[HSE06+D3(BJ)] HfZrSnS6 (space group P312): volume per atom = 22 Å3/atom
[PBEsol] Ba4GeP (space group P4/mmm) (remark: without LO-TO splitting): highest Γ-point phonon frequency = 190 cm-1
[HSE06] In4AlGaP2As4 (space group Cm), -0.75% biaxial strain in the (001) plane (remark: without LO-TO splitting): highest Γ-point phonon frequency = 364 cm-1
[AM05] TiAl2 (space group Cmmm), under biaxial strain of -1% in the (100) plane: N(E) within ~0.2 eV of EF = 0.451 states/eV per atom, E_strained − E_unstrained = 2.353 meV per atom, half-trace of the in-plane stress tensor (compression negative) = -2.422 GPa
[r2SCAN] SrNi4O8 (space group R-3m): minimum optical phonon frequency ω_min at the Γ point (imaginary modes negative) = 91.86 cm-1
[r2SCAN+D3(BJ)] ordered In0.5Ga0.5S0.25Se0.75 (space group Pm): theoretical smallest valence-to-conduction band gap at the same k-point = 1.117 eV
[vdW-DF2] Y3Rh2Ag (space group P4/mmm) (remark: doubtful: it includes the strain energy of another functional's geometry): enthalpy of formation = -0.8 eV per atom
[SevenNet-l3i5 (machine-learned potential)] RuPtAgAl (space group F-43m): enthalpy of formation = -0.2 eV per atom
[HISS+SOC] Ba6SrCa2Zn3 (space group Cmm2): theoretical bandgap = 0.0 eV
[PBEsol] BiSb3In4O12 (space group Pm): average electron effective mass = 0.62 mₑ
[r2SCAN] BaAl2SiSe6 (space group P1), +2.4% biaxial strain in the (010) plane: E_strained − E_unstrained = 5.214 meV per atom, half-trace of the in-plane stress tensor (compression negative) = 1.240 GPa
[r2SCAN] CrFeCoGe (space group F-43m) (remark: doubtful: the cells may be in different spin or electronic states, so their differences needn't come from the stated change; without LO-TO splitting): highest Γ-point phonon frequency = 292 cm-1
[r2SCAN+D3(BJ)] SbBr3 (space group P-1), at 3 GPa: minimum optical phonon frequency ω_min at the Γ point (imaginary modes negative) = -25.73 cm-1
[r2SCAN] Ga3Al3As4Sb2 (space group Cm): average distance between Ga and its 4 nearest neighbours = 2.520 Å
[HSE06] ordered CuTa0.5Nb0.5O3 (space group C2/m): highest Gamma-point phonon wavenumber of the calculated cell = 938.6 cm-1, enthalpy of mixing ΔH_mix from the C2/m end members CuNbO3 and CuTaO3 = 3.175 meV per atom
[LDA (VWN)+SOC] Y2NiIn (space group P4/mmm): N(E) within ~0.2 eV of EF = 0.681 states/eV per atom
[MACE-MPA-0 (machine-learned potential)] In2ZnSnN4 (space group Pm): volume per atom = 15 Å3/atom
[PBEsol] L21 Co2FeAl, +1.5% [111] uniaxial strain, lateral dimensions fixed: magnetic moment = 1.2 μB per atom [expt.: unstrained Co2FeAl (L2_1, Fm-3m): saturation moment per atom = 1.32 μB (4 K)]
[SevenNet-0 (machine-learned potential)] trigonal BaSi2, under biaxial strain of +0.75% in the (10-10) plane: minimum optical phonon frequency ω_min at the Γ point (imaginary modes negative) = 85.36 cm-1
[PET-OMAD-S (machine-learned potential)] Be3HgTe4 (space group P-43m): minimum optical phonon frequency ω_min at the Γ point (imaginary modes negative) = 48.98 cm-1
[PBEsol] LiScCuAl (space group F-43m): N(E) within ~0.2 eV of EF = 0.122 states/eV per atom, isotropic shear modulus μ (Hill approximation) = 67.92 GPa, VRH Young's modulus = 161.3 GPa, C11 = 150.2 GPa, C12 = 54.01 GPa, C44 = 85.57 GPa
[HSE06] YRuIrGa2 (space group I-4m2): N(E) within ~0.2 eV of EF = 0.185 states/eV per atom, isotropic shear modulus μ (Hill approximation) = 33.69 GPa, VRH Young's modulus = 93.31 GPa, C11 = 242.0 GPa, C12 = 78.96 GPa, C13 = 95.37 GPa
[PBEsol] Sr3Al2As4 (space group C2/c): volume per atom = 26 Å3/atom
[PBE0] Th2NAsO (space group P3m1), +0.5% biaxial strain in the (0001) plane: theoretical smallest valence-to-conduction band gap at the same k-point = 2.443 eV
[r2SCAN+SOC] Hf2PdSi2 (space group Immm): enthalpy of formation = -0.9 eV per atom
[PET-OMAD-S (machine-learned potential)] ordered Sc0.5In0.5N (space group Pmn21): enthalpy of formation = -0.9 eV per atom
[HSE06] CdZnTe2 (space group Pmm2): longest Te–neighbour distance in the first coordination sphere = 2.824 Å
[PET-OMat-S (machine-learned potential)] Hg3MgZn3Se7 (space group P1): S-wave velocity of the polycrystalline material = 1.779 km/s, Debye temperature from elastic constants = 197.9 K
[WC] ordered Ba2In1.5Ga1.5Si (space group Imm2): N(E) within ~0.4 eV of EF = 0.543 states/eV per atom
[HSE06] TiMo3 (space group P4/mmm): N(E) within ~0.2 eV of EF = 0.639 states/eV per atom, average vF = 6.661 10⁵ m/s
[r2SCAN] Ra2AsI (space group R-3m), -1% uniaxial strain along [11-20]: minimum optical phonon frequency ω_min at the Γ point (imaginary modes negative) = 49.33 cm-1, orientationally averaged electronic relative permittivity εr,∞ = 5.315, polarization-averaged long-wavelength refractive index = 2.305
[r2SCAN] BaLa2YRu (space group P4/mmm): density ρ = 5.518 g/cm³, mean nearest-neighbor separation = 3.059 Å, length of lattice vector a = 5.628 Å, lattice parameter c = 5.749 Å, avg. NN distance at the Ba site (12 neighbors) = 4.008 Å